Simulation summary

## ScPu2Br6 (C2/m)
r2SCAN+rVV10 results
electric field gradient V_zz at Sc: -1.76 ×10²¹ V/m²
electric field gradient asymmetry η at the scandium nucleus: 0.56
Sc quadrupolar coupling constant C_Q (absolute value): 9.36 MHz
highest pure quadrupole resonance frequency of scandium: 1.94 MHz

## Rb2PdI2Cl2 (Pmm2)
r2SCAN+rVV10 results
electric field gradient V_zz at I: 63.1 ×10²¹ V/m²
electric field gradient asymmetry η at the iodine nucleus: 0.07
I quadrupolar coupling constant C_Q (absolute value): 1049 MHz
highest pure quadrupole resonance frequency of iodine: 314 MHz
electric field gradient V_zz at Cl: 14.5 ×10²¹ V/m²
electric field gradient asymmetry η at the chlorine nucleus: 0.20